Computed values

Compound & Symmetry & Case & Method & Result \\
\hline
trigonal ZrTaSe₃Te & P3m1, no. 156 & pressure: 4 GPa & HSE06 & D(E) averaged from about 0.2 eV below to about 0.2 eV above EF 0.478 states/eV per atom \\
tetragonal Sc₂RuCo & P4/mmm, no. 123 & - & SevenNet-0 (machine-learned potential) & formation energy -0.49 eV atom⁻¹ \\